Calculated properties

HSE06-D3(BJ)//r2SCAN+rVV10 predicts that the etch step (*Si)GeCl3 → *SiCl + GeCl2(g) (GeCl2 leaving; once the site has reacted with 2 HCl) on Si$_{0.5}$Ge$_{0.5}$(100)-2×1 with one Cl saturating the dangling bond of each dimer atom (starting coordination of the Ge site: 3 Cl at 2.15, 2.15, 2.15 Å + 1 Si at 2.43 Å, scissile bonds 2.15 and 2.43 Å, A$_{cell}$ = 1.22 nm²) (remark: r2SCAN+rVV10 missed its lab check on barriers; includes the strain of a crowded layer; may include the relief of strain in an etched pit; one random arrangement of the alloy) has a reverse barrier (from the adsorbed products) of 1.07 eV.